Simulation summary

HfV3CN2 (No. 44); DFT-HSE06; calculated band-gap energy 0.0 eV
CoSn2 (I4/mcm), -1.2% uniaxial strain along [100]; DFT-HSE06; calculated band-gap energy 0.0 eV